Calculated properties

| crystal | space group | case | method | remark | result | experiment |
|---|---|---|---|---|---|---|
| SrCo3AlGa | P63/mmc | - | r2SCAN meta-GGA | - | enthalpy of formation -0.1 eV/atom | - |
| BaSrN2Cl | P-1 | - | PET-OMAD-S (machine-learned potential) | - | Hill shear modulus 22.51 GPa; polycrystalline Young's modulus (Hill) 57.38 GPa; maximum phonon frequency at Γ (simulation cell) 1302 1/cm; mixing enthalpy with respect to C2/c Sr2N2Cl and C2/c Ba2N2Cl 11.56 meV atom⁻¹; Poisson's ratio (Hill) 0.274; isotropic aggregate VP 3.979 km s⁻¹ | - |
| Cu2 Mn1 Te4 Zr1 | Fmm2 | - | BEEF-vdW | - | enthalpy of formation -0.3 eV/atom | - |
| Hg2 Mg3 Se5 | I-4m2 | - | M05 | - | calculated energy band gap 2.8 eV | - |
| Zr2Pt2PbSn | R3m | - | r2SCAN meta-GGA | doubtful | εs 21 | - |
| Ag1 In5 La1 | P4/mmm | - | r2SCAN meta-GGA | - | volume 26 Å³/atom | - |
| Ga2 Mg1 Sr1 Zn1 | I-4m2 | at 3 GPa | HISS | - | calculated energy band gap 0.0 eV | - |
| ZrPd4Pt4 | Cm | - | PET-OMat-S (machine-learned potential) | - | transverse sound velocity vt of the polycrystalline aggregate 2.121 km s⁻¹; elastic Debye temperature θD 282.2 K | - |
| Ag1 Co1 In1 Se3 | Cm | - | DFT (PBEsol) | not the ground state | enthalpy of formation -0.2 eV/atom | - |
| Ag1 Au1 Ba1 Ge1 Sn1 | C2 | - | HISS+SOC | - | calculated energy band gap 0.0 eV | - |
| BaSrSi | F-43m | - | DFT-LDA | - | volume 37 Å³/atom | - |
| As4 Ga5 P1 | I-4m2 | - | evGW@r²SCAN | - | calculated energy band gap 1.8 eV | GaP0.2As0.8 (alloy, F-43m): band gap = 1.67 eV (polycrystal, 1e+17 carriers per cm³, 300 K, direct, electroreflectance) |